Computed values

[r²SCAN] ThCo2Si2 (space group I4/mmm), (100) surface, 8.0 Å film (remark: doubtful: it includes the strain energy of another functional's geometry): γ_surf = 1.93 J m⁻²
[PBE] ordered Ga0.5Al0.5As(11-20) surface (space group P3m1, #156), film thickness 10.0 Å (remark: doubtful: it includes the strain energy of another functional's geometry): γ_surf = 0.56 J m⁻²